Computed values

1. Ba₃PuO₆ in P2₁/c: HSE06 theoretical band gap 2.87 eV
2. InAsO4 in Pnma: HSE06 theoretical band gap 4.01 eV
3. CrHf₃Se₈ in R3̄m: HSE06 theoretical band gap 0.00 eV
4. Ba₂ZnSbS₅ in Cmc2₁: HSE06 theoretical band gap 0.00 eV
5. La₂Zn₃Sn₃ in Pmmm: HSE06 theoretical band gap 0.00 eV
6. FeRh₄Zn₂Sn in P4/mmm: HSE06 theoretical band gap 0.00 eV
7. Ba₃TiTa₄O₁₅ in Pc: r²SCAN theoretical band gap 2.92 eV
8. Fr₂TlInCl₆ in Fm3̄m: HSE06 theoretical band gap 3.28 eV